With optPBE-vdW, we obtain for Bi₃Sc₁₀Sb₅Te₂ (space group Amm2, orthorhombic) a mean density of states in a window of roughly ±0.4 eV centred on EF of 0.358 states/eV per atom.
Calculations on the (11-20) surface plane of layered RhLiO₂ (film 7.6 angstroms in thickness) with vdW-DF2 yield an E_vac − EF of 4.6 eV.
Calculations on Sr₄CaCdP₂Bi₂ (space group P4/mmm, tetragonal) with SevenNet-l3i5 (machine-learned potential) yield an atomic volume of 35 Å³/atom.
With vdW-DF2, we obtain for the (100) surface of Sr2ScO3Cl (space group P4/nmm) (10.2 Å film) a calculated minimum direct band gap of 3.183 eV.